Calculated properties

Compound & Space group & System & Functional & Calculated band-gap energy [eV] \\
\hline
PdCoOS & R3m & +1.2% uniaxial strain along [0001] & AM05 & 0.00 \\
AgSe & Pnma & - & PBE & 0.44 \\
Ba3ZrSn2O9 & P4/mmm & at 4 GPa & HSE06@PBE & 3.44 \\
HgZn$_3$S$_4$ & P$\bar{4}$m2 & +1.2% biaxial strain in the (001) plane & HSE06@PBE & 2.27 \\
TiPdAlAs & Pmn2$_1$ & - & LDA & 0.00 \\
cubic perovskite SrCoO3 & Pm-3m & -0.8% biaxial strain in the (001) plane & HSE06 & 0.00 \\
Ti$_6$AlSiC$_4$ & P$\bar{6}$m2 & at 2 GPa & optB88-vdW & 0.00 \\
CuZnO2 & R3m & - & revPBE & 0.00 \\